DFT results

Task: estimate the r2SCAN result for ZrTaC2(10-14) surface (R-3m) (ZrTaC2 termination above ZrTaC2).
Answer: surface energy 1.67 J/m2

Task: estimate the r2SCAN+rVV10 result for a small electron polaron in Cu2CdSiTe2Se2 (Fmm2) (remark: no self-trapped carrier was found).
Answer: trapping energy 0.00 eV

Q: What does HSE06 give for V_F migration in CsF (rock-salt, +1 charge state)?
A: The migration barrier (one hop, over the shortest distance, 4.25 Å) is 0.47 eV.

Q: What does HSE06 give for AlCr3VS8(12-32) surface (R3m) (S termination above CrS (out of Cr2S3), VS2 (out of CrVS4) and Al, from the bulk band edges)?
A: The electron affinity is 5.19 eV.

Q: What does DD-RSH-CAM give for Cl vacancy in Ba(NO3)Cl (Pnma)?
A: The transition level above valence band (+1/0) is 4.81 eV and the transition level below conduction band (+1/0) is 2.26 eV.

Q: What does r2SCAN give for Cs3PuO4(OH)2·3H2O(11-1) surface (C2/c) (H termination above 2 Cs)?
A: The outer atoms move out from slab middle (H) is 0.02 Å.

Task: estimate the r2SCAN with HSE06 band edges result for substitutional Pm on the Ba site in Ba2WO3F4 (Cc) (Wyckoff position 4a (0, 0.12, 0)) (remark: further charges may be stable; 4f levels left out).
Answer: transition level above valence band (+1/0) 4.27 eV and transition level below conduction band (+1/0) 1.03 eV

Q: What does r2SCAN+rVV10 with HSE06 band edges give for a S-site vacancy in Bi2Se2S (R3m) (under the most favorable growth conditions for the defect) (remark: further charges may be stable)?
A: The formation energy with Fermi level in mid gap is 0.26 eV.

Task: estimate the HSE06 result for substitutional Li on the Sr site in SrSi7N10 (Pc) (remark: further charges may be stable).
Answer: transition level above valence band (0/-1) 0.63 eV and transition level below conduction band (0/-1) 4.69 eV

Task: estimate the r2SCAN result for the (010) surface of SrTiSi2O7 (Cmcm) (ending in Sr over 4 O, from the bulk band edges).
Answer: electron affinity 1.79 eV

Q: What does HSE06 give for α-SrAl2O4(001) surface (AlO termination above Al, from the bulk band edges)?
A: The electron affinity is 2.00 eV.

Q: What does r2SCAN give for ilmenite-type CuVO3(20-25) surface (R-3) (2 O termination above Cu)?
A: The tensile surface stress averaged over directions is 0.5 N/m.

Task: estimate the r2SCAN result for ZrNi4As2 (P4_2/mnm).
Answer: net magnetic moment 0.08 μB/atom

Task: estimate the r2SCAN result for the (100) surface of Zr6ZnSn (Pm-3) (ending in half a plane of Zr over Zr2Sn).
Answer: work function 3.36 eV

Task: estimate the r2SCAN result for a random solid solution of ZrSi0.1Ge0.9O4 (I4_1/a).
Answer: mean nearest neighbour distances (Ge–O) 1.77 Å and mean nearest neighbour distances (Si–O) 1.66 Å

Q: What does r2SCAN with HSE06 band edges give for Si vacancy in olivine-type Mg2SiS4 (Pnma) (remark: further charges may be stable)?
A: The unpaired electrons (charge +2) is 0.00, the unpaired electrons (charge +1) is 1, the unpaired electrons (charge 0) is 0.00, the unpaired electrons (charge -3) is 1 and the unpaired electrons (charge -4) is 0.00.